DD-RSH-CAM gives a W atom occupying a Ti lattice site (W_Ti) in rhombohedral Pb2ZrTiO6 (space group R3m, no. 160) (remark: this charge state isn't settled) a r_min(W–O), charge state q = +2 of 1.83 Å, an off-centre displacement of the W atom at charge +2 of 0.07 Å, a r_min(W–O), charge state q = -4 of 1.96 Å and an off-centre displacement of the W atom at charge -4 of 0.11 Å.
DD-RSH-CAM predicts that interstitial W (W_i) in ferroelectric LiTaO3 (space group R3c, no. 161) (remark: the guest may have taken a host atom's site) has a r_min(W–O), charge state q = +6 of 1.82 Å, a r_min(W–O), charge state q = +5 of 1.83 Å, a r_min(W–O), charge state q = +4 of 1.96 Å, a r_min(W–O), charge state q = +3 of 2.09 Å and a r_min(W–O), charge state q = +2 of 2.11 Å.
DD-RSH-CAM predicts that a W atom occupying a Sr lattice site (W_Sr) in cubic perovskite SrTiO3 (remark: this charge state isn't settled) has a r_min(W–O), charge state q = +4 of 1.71 Å, an off-centre displacement of the W atom at charge +4 of 0.77 Å, a r_min(W–O), charge state q = +2 of 1.97 Å and an off-centre displacement of the W atom at charge +2 of 0.94 Å.
DD-RSH-CAM predicts that a W atom occupying a Ta lattice site (W_Ta) in B-Ta2O5 has a r_min(W–O), charge state q = +1 of 1.74 Å, an off-centre displacement of the W atom at charge +1 of 0.02 Å, a r_min(W–O), charge state q = 0 of 1.75 Å, an off-centre displacement of the W atom at charge 0 of 0.05 Å, a r_min(W–O), charge state q = -1 of 1.87 Å and an off-centre displacement of the W atom at charge -1 of 0.09 Å.